First-principles data

A (0001) slab of Mn3Ge (P63/mmc) (8.2 Å film) was studied in DFT-PBEsol, where its specific surface energy equals 2.2 J m-2.